{"formula": "Ta diffusion along the Σ5 (210)[001] symmetric tilt grain boundary in fcc Cu", "xc": "RPBE", "remark": "the same calculation in r2SCAN missed its lab check", "migration energy of the Ta interstitial or interstitialcy along [001] [eV]": 1.47, "migration energy of the Ta interstitial or interstitialcy along [1-20] [eV]": 1.47}